Relaxed structures from a DFT study of Mg on B's site in Al7BN8 (Cm)

They can include metastable forms and reference structures, such as a clean host or a free molecule. Learned potentials proposed many of the starting structures, and made any amorphous part.

A periodic cell (Al42B5MgN48, charge +1, net moment 2 μB), relaxed in DD-RSH-CAM with forces of up to 0.10 eV/Å left:
96
Lattice="9.7657 0 0.0055 4.8829 -9.1373 0.0027 -0.0177 0 -10.5579" pbc="T T T"
Al 4.995 -6.075 -10.545
N 12.893 -6.097 -10.537
Al 9.889 -3.062 -10.545
N 8.018 -3.046 -10.538
N 3.114 -0.008 -10.521
Al 4.998 -0.01 -10.546
Al 7.341 -7.597 -9.779
N 10.376 -7.589 -9.665
Al 12.25 -7.592 -9.69
Al 2.489 -1.571 -9.716
N 5.515 -1.552 -9.677
Al 7.369 -1.552 -9.685
N 5.479 -7.635 -9.634
Al 2.487 -4.618 -9.647
N 10.37 -4.598 -9.62
N 5.483 -4.542 -9.625
Al 7.363 -4.513 -9.645
N 10.366 -1.511 -9.636
N 8.071 -7.33 -8.026
N 3.144 -1.733 -7.996
Al 9.991 -7.574 -7.87
Al 4.834 -7.528 -7.902
Al 4.939 -4.583 -7.854
Al 5.004 -1.596 -7.907
Al 9.741 -1.613 -7.899
N 12.71 -7.503 -7.807
N 3.027 -4.778 -7.787
Al 9.839 -4.548 -7.848
N 7.921 -4.364 -7.793
N 7.847 -1.653 -7.807
N 5.293 -9.135 -7.011
N 5.54 -6.106 -6.995
N 10.602 -6.062 -6.985
B 12.214 -6.073 -6.985
Al 7.365 -5.932 -6.954
Al 2.501 -3.138 -6.997
N 5.721 -3.076 -6.998
B 7.327 -3.049 -6.993
N 10.424 -3.04 -6.988
Mg 2.682 -0.079 -6.994
N 5.43 -0.016 -6.981
Al 7.332 -0.021 -6.966
N 12.756 -6.097 -5.399
N 7.874 -3.048 -5.397
Al 4.881 -6.095 -5.265
N 8.009 -6.095 -5.251
N 3.127 -3.04 -5.261
Al 9.769 -3.044 -5.267
Al 9.893 -6.087 -5.235
Al 5.009 -3.05 -5.248
Al 0.064 -0.001 -5.156
Al 4.911 -0.002 -5.173
N 7.962 -0.001 -5.239
N 7.935 -9.129 -5.04
N 5.504 -4.599 -4.361
Al 7.383 -4.591 -4.352
Al 2.501 -4.541 -4.369
N 10.385 -4.54 -4.356
N 5.486 -7.585 -4.333
N 10.4 -7.612 -4.33
Al 12.261 -7.627 -4.34
Al 7.375 -7.55 -4.268
Al 2.497 -1.589 -4.279
N 10.373 -1.552 -4.333
N 5.519 -1.527 -4.332
Al 7.382 -1.514 -4.343
Al 4.959 -7.623 -2.551
Al 9.852 -7.59 -2.556
Al 4.967 -4.563 -2.583
Al 9.854 -4.578 -2.578
Al 4.969 -1.552 -2.56
Al 9.846 -1.52 -2.551
N 12.812 -7.749 -2.505
N 7.929 -7.448 -2.455
N 7.936 -4.688 -2.523
N 3.053 -4.459 -2.539
N 3.049 -1.698 -2.468
N 7.932 -1.392 -2.508
N 5.717 -6.088 -1.727
B 7.358 -6.079 -1.715
N 10.442 -6.08 -1.706
Al 12.277 -6.089 -1.707
B 2.48 -3.067 -1.714
N 5.563 -3.063 -1.713
N 10.601 -3.055 -1.73
Al 7.396 -3.05 -1.702
N 0.681 -0.001 -1.711
Al 2.517 -0.014 -1.707
N 5.712 -0.001 -1.737
B 7.35 -0.002 -1.727
N 7.873 -6.047 -0.15
N 2.987 -3.096 -0.17
N 7.88 -0.001 -0.134
Al 9.773 -6.076 -0.006
Al 4.885 -3.056 -0.012
Al 0.008 -0.011 -0.005
